At the r2SCAN level, Fe3 La2 Si6 Y1 in C2/m shows an average distance from La to its 20 nearest neighbors of 3.458 Å and an average distance from Y to its 20 nearest neighbors of 3.451 Å.